First-principles data

We ran r2SCAN+rVV10 on monoclinic C15H15BrO3 [P21, monoclinic] and found that its mean Bader charge (C) is 0.19 e, its mean Bader charge (H) is 0.05 e, its mean Bader charge (O) is -1.18 e and its mean Bader charge (Br) is -0.08 e.
We ran r²SCAN on Pd5AgGa3 [P63/mcm] and found that its mean Bader charge (Pd) is -0.37 e, its mean Bader charge (Ag) is 0.03 e and its mean Bader charge (Ga) is 0.61 e.
When triclinic C13H13IO4S [P-1, triclinic] is calculated with r2SCAN+rVV10, the mean Bader charge (C) is 0.18 e, the mean Bader charge (H) is 0.08 e, the mean Bader charge (O) is -1.22 e, the mean Bader charge (S) is 1.37 e and the mean Bader charge (I) is 0.10 e.
When ScCo3Zn9 [C2/m] is calculated with r²SCAN, the mean Bader charge (Sc) is 1.59 e, the mean Bader charge (Co) is -0.33 e and the mean Bader charge (Zn) is -0.07 e.
We ran r2SCAN+rVV10 on monoclinic KYGeS4 [P21, monoclinic] and found that its mean Bader charge (K) is 0.85 e, its mean Bader charge (Y) is 2.05 e, its mean Bader charge (Ge) is 1.40 e and its mean Bader charge (S) is -1.08 e.
When cubic U2Ni21B6 [Fm-3m, cubic] is calculated with r²SCAN, the mean Bader charge (U) is 1.25 e, the mean Bader charge (Ni) is -0.03 e and the mean Bader charge (B) is -0.31 e.
We ran r2SCAN+rVV10 on tetragonal Ca4SbAs2 [I-42d, tetragonal] and found that its mean Bader charge (Ca) is 1.39 e, its mean Bader charge (Sb) is -1.77 e and its mean Bader charge (As) is -1.89 e.
We ran r²SCAN on orthorhombic SrAu3Al2 [Pnma, orthorhombic] and found that its mean Bader charge (Sr) is 1.47 e, its mean Bader charge (Au) is -1.72 e and its mean Bader charge (Al) is 1.84 e.